Ge1 Pt1 S1 [P2_13, No. 198] / r²SCAN / average electron effective mass: 1.80 mₑ
C6H8O3 [P2_1/c, No. 14] / r2SCAN+rVV10 / average electron effective mass: 4.60 mₑ
Ca1 Mn1 O6 Sr1 Ti1 [P2_1, No. 4] / r2SCAN+U / average electron effective mass: 0.56 mₑ
C11H16O3 [C2221] / r2SCAN+rVV10 / average electron effective mass: 14.00 mₑ